First-principles data

Within r2SCAN+rVV10, MnSn₂Te₄ (space group C2/m, monoclinic) (T/K = 300) is found to have a lattice heat conductivity of 1.0 W m-1 K-1, an isotopically pure κph of 1.0 W m-1 K-1, a lattice thermal conductivity of a polycrystal with 100 nm grains of 0.81 W m-1 K-1, a lattice contribution to the thermal diffusivity of 0.77 mm²/s, a constant-volume volumetric heat capacity ρc_v of 1.35 MJ/(m³ K) and a heat-capacity-weighted anharmonic linewidth (% of frequency) of 3.8.
Within r²SCAN, Sr₂LaCu₂GaO₇ (space group Ima2, orthorhombic) (T/K = 600) is found to have a lattice heat conductivity of 1.8 W m-1 K-1, an isotopically pure κph of 1.8 W m-1 K-1, a lattice thermal conductivity of a polycrystal with 100 nm grains of 1.6 W m-1 K-1, a lattice contribution to the thermal diffusivity of 0.61 mm²/s, a constant-volume volumetric heat capacity ρc_v of 2.92 MJ/(m³ K) and a heat-capacity-weighted anharmonic linewidth (% of frequency) of 6.3.